Simulation summary

Formula; Space group; Theory; Mean distance from the Sb site to its 4 nearest neighbours [Å]
SbAlPAs; Cm, monoclinic; r²SCAN; 2.771
Sb3Al2N3P2; Cm, monoclinic; r²SCAN; 2.547
In4AlN3Sb2; Cm, monoclinic; r²SCAN; 3.059
ordered In0.75Al0.25Sb; Cm, monoclinic; r²SCAN; 2.799